Computed values

silver aluminum tin telluride (AgAlSnTe4) in I-4 by PBEsol+D3(BJ) (remark: doubtful: the gap is so narrow that the bands may be crossed or inverted) -> calculated bandgap energy 0.12 eV
AlSiP in R3m, +0.75% (11-20) biaxial strain by LAK -> calculated bandgap energy 1.70 eV
barium copper silver germanide (Ba2CuAgGe6) in Amm2 by OFR2 -> calculated bandgap energy 0.00 eV
Au2Ga2Sn in P-3m1 by DFT-PBEsol -> calculated bandgap energy 0.00 eV
ZnHgSeS in Cc, -2.4% axial strain in the [010] direction by WC -> calculated bandgap energy 0.19 eV
Al5GaSb3As3 in P3m1 by DFT-r2SCAN -> calculated bandgap energy 0.22 eV
NaAg3Sr2S4 in Cm by DFT-HSE06 -> calculated bandgap energy 2.19 eV
AlSiS in R-3m, under 2 GPa pressure by rev-vdW-DF2 -> calculated bandgap energy 0.80 eV